Simulation summary

At the DFT-r2SCAN level, interstitial N (Nᵢ) in HfSi₂ [Cmcm] shows a relaxation volume (216-site supercell) of 11.3 Å³, a distance from the defect atom to the nearest Si atom of 1.75 Å and a Bader charge of the N defect atom of -2.25 e.
At the DFT-PBEsol level, interstitial C in Mo [Im-3m] (in the lowest form on its migration path) (remark: this method missed its lab check) shows a relaxation volume of 8.1 Å³.